{"compound": "isolated slab with 6 metal-atom layers built from bulk P21/c Hf0.5Zr0.5O2 in the (-111) orientation", "system": "Hf and Zr in alternate planes, with 2 H2O taken up on each face, doped with 1 Sr for Hf and 1 O vacancy per 44 Å² cell, dopants in the second cation layer at the face with the higher vacuum level before doping", "method": "r2SCAN on r2SCAN+rVV10 geometries", "remark": "the same calculation in r2SCAN+rVV10 missed its lab check", "E_seg relative to the middle of the film (negative means favorable) [eV per Sr]": -0.146}